* CaRuPtSi2 [I-4m2]: r2SCAN density of states within about 0.2 eV of the Fermi level 0.287 states/eV per atom
* Co$_{3}$CuAl$_{2}$ [P3m1]: PBEsol density of states within about 0.2 eV of the Fermi level 0.961 states/eV per atom, spin polarisation near the Fermi level -50.60 %, largest spin moment on one atom 1.371 μB